Computed values

K₃NaMoWO₈ [P3m1] was studied in GGA-PBEsol, where its ⟨ε∞⟩ equals 2.737, its long-wavelength refractive index n∞ averaged over polarisation directions equals 1.654 and its birefringence Δn (ne − no) equals 0.033.
Within GGA-PBEsol, Zn₂SnSiP₄ [I4̄] is found to have a ⟨ε∞⟩ of 11.57 and a long-wavelength refractive index n∞ averaged over polarisation directions of 3.401.